DFT results

| Compound | Symmetry | Case | Functional | Result |
|---|---|---|---|---|
| Rb2CdPbTe4 | I-42m, No. 121 | with the lattice vectors of Rb2CdGeTe4 | HSE06 | theoretical minimum direct band gap 1.181 eV |
| CuZrP2 | P4/nmm, No. 129 | at 3 GPa | mBEEF | theoretical energy band gap 0.00 eV |